Computed values

Mn2Fe2CoNi3 in P4mm / MEAM (force field) (remark: without LO-TO splitting) / highest phonon wavenumber at q = 0 (without LO–TO splitting): 266 cm^-1